[r2SCAN+rVV10//rev-vdW-DF2] reaction cyclo[C(CHC)CHCHCHCH]* → CHCHCHC(CH)CHC* on Rh(111) precovered with 4.0 CO per nm², slab area 1.01 × 10⁻¹⁴ cm² per cell (remark: the same calculation in rev-vdW-DF2 missed its lab check on clean surfaces' barriers; the slab's lower magnetic state isn't used): activation energy from the adsorbed reactant = 1.17 eV, reverse activation barrier from the adsorbed product = 0.54 eV, ΔE_a,app (covered − clean), with gas-phase reference states = -0.21 eV